Calculated properties

Calculations on Co7Ir (P-6m2, #187) with MACE-MPA-0 (machine-learned potential) yield a lowest optical phonon at the zone centre (negative if imaginary) of 104.9 cm⁻¹.

Calculations on In3Al2Sb4As (Imm2) with r2SCAN yield a bulk modulus of 51 GPa.

Calculations on BaSi7P10 (P1, #1) (+0.8% isotropic strain within the (001) plane) with r2SCAN yield an electron effective mass of 0.36 m_e.

Calculations on h-ZrRuP (P-62m) (+1% biaxial strain in the (11-20) plane) with PET-OMAD-S (machine-learned potential) yield an energy relative to the unstrained cell of 3.224 meV/atom and a mean in-plane stress, positive in tension of 3.466 GPa.